Task: estimate the r²SCAN ΔSCF on r²SCAN+rVV10 geometries result for a surface Al atom (bonded to 5 O, and to S of the adsorbate; 2.0 Å below the adsorbate-free surface's top heavy atom) beside intact adsorbed HexSH on amorphous Al2O3 surface with OH at an areal density of 7.2 nm⁻² (coverage 0.45 per nm²) (remark: its lab check passed, but had no case like this; one small patch, and a learned potential made the glass; the surface is metastable, as it has a lower form; its calibration, in a metal, may not carry over).
Answer: core-level Al 2p3/2 binding energy (from the vacuum level of the adsorbate-free surface, calibrated to one measured line) 79.75 eV

Task: estimate the r²SCAN + T-matrix and Boltzmann transport result for Er on In's site in bixbyite In2O3 (space group Ia-3) (C2-symmetric In site, charge +2, no free-carrier scattering, 1e20 defects/cm³) (remark: this method missed its lab check on dopants that give free carriers).
Answer: mean phonon-defect scattering rate from the mass change alone (0.5 THz) 0.0033 ns⁻¹, mean phonon-defect scattering rate from the mass change alone (1 THz) 0.057 ns⁻¹, mean phonon-defect scattering rate from the mass change alone (1.5 THz) 0.34 ns⁻¹, mean phonon-defect scattering rate from the mass change alone (2 THz) 1.5 ns⁻¹, mean phonon-defect scattering rate from the mass change alone (3 THz) 12 ns⁻¹ and mean phonon-defect scattering rate from the mass change alone (4 THz) 17 ns⁻¹

Q: What does LAK on r²SCAN geometries give for an O atom (bonded to 3 Ga at 1.81 to 1.86 Å) in amorphous Ga2O3 (defect-free, quenched sample 7) (remark: such values missed their lab check; a learned potential made the glass)?
A: The quadrupole coupling C_Q of ¹⁷O is 4.98 MHz.

Task: estimate the LAK on r²SCAN geometries result for the 60 In atoms in amorphous In-Zn-O with In:Zn = 5:1 (defect-free, quenched sample 3) (remark: such values missed their lab check, which had only other elements; a learned potential made the glass).
Answer: mean size of the quadrupole coupling C_Q of ¹¹⁵In (over all) 208 MHz, mean size of the quadrupole coupling C_Q of ¹¹⁵In (over the 28 bonded to 5 O) 210 MHz and mean size of the quadrupole coupling C_Q of ¹¹⁵In (over the 30 bonded to 6 O) 201 MHz

Q: What does harmonic transition-state theory on optB88-vdW//rev-vdW-DF2 give for the reaction TiBr4* + Al* -> TiBr3* + AlBr* on aluminum-terminated Al3Ti(110) precovered with 17.1 Al/nm² (1.4 nm² cell) (remark: the same calculation in rev-vdW-DF2 missed its lab check on clean surfaces' barriers; the surface itself rearranges; the layer rearranges into a higher form than its reference, and a lower one may exist; the path may rise further; only an estimate, as no saddle converged; may be too fast, as any rise to the separated fragments isn't counted)?
A: The log10 of the forward rate constant in s⁻¹ (200 °C, per site at unit coverages) is 8.8, the log10 of the forward rate constant in s⁻¹ (300 °C, per site at unit coverages) is 9.5 and the log10 of the forward rate constant in s⁻¹ (400 °C, per site at unit coverages) is 9.9.

Q: What does RPBE on r²SCAN geometries give for Bi dissolved in Ag (space group Fm-3m) (remark: the same calculation in r2SCAN missed its lab check on differences between solutes)?
A: The equilibrium activation energy of diffusion by vacancies, from its most stable site is 0.98 eV.

Task: estimate the rev-vdW-DF2 result for CH2CHCH2 adsorbed on Si-terminated PtSi(011) (axes b < a < c) carrying 15.8 preadsorbed Si per nm² (1.58 nm² cell) (remark: the surface itself rearranges; the search may have missed a lower arrangement of the layer).
Answer: net Bader charge on the adsorbate -1.81 e, work function change on adsorption -0.28 eV and highest harmonic wavenumber of the adsorbate 2968 cm-1

Task: estimate the LAK on r²SCAN geometries result for a Ga atom (bonded to 4 O; 2.81 Å from the defect) at an O vacancy (charge +2; the missing O was bonded to 3 In; nearest metals In at 2.7 Å, In at 2.7 Å, Ga at 2.8 Å, In at 2.9 Å and In at 3.2 Å) in amorphous In-Ga oxide (In:Ga = 1:1) (remark: such values missed their lab check; a learned potential made the glass).
Answer: quadrupole coupling C_Q of ⁷¹Ga -16.7 MHz